First-principles data

1. Mo3SnSSe7 in Pm: DFT-LDA computed band gap 0.0 eV
2. Cs3Cl2Br in P-6m2, +1.6% uniaxial strain along [0001], other dimensions held: GW (G0W0 from PBE) computed band gap 6.8 eV
3. BaKP in F-43m, +2.4% biaxial strain in (110), no Poisson relaxation: HSE06 hybrid DFT computed band gap 1.7 eV
4. AuCl3 in P2_1/c, uniaxial strain ∥ [100]: -1.5%, transverse dimensions constant: HSE06+D3 computed band gap 2.6 eV
5. C3H9ClPb in P2_1/m, under 4 GPa: DFT-LDA computed band gap 4.3 eV
6. CuTiO3 in Pnma: DFT (PBEsol) computed band gap 0.0 eV
7. YPd4Cu2Ga in R-3m: WC computed band gap 0.0 eV
8. C6F8O4 in P-1: TPSSh computed band gap 3.9 eV